Calculated properties

MgSi23 [Pm-3n, no. 223] (temperature: 1200) was studied in PET-MAD, where its difference between the highest and lowest coefficients of linear thermal expansion along the lattice axes over 300–1200 K, from molecular dynamics with a universal machine-learning interatomic potential equals 0.0 ×10⁻⁶ K⁻¹.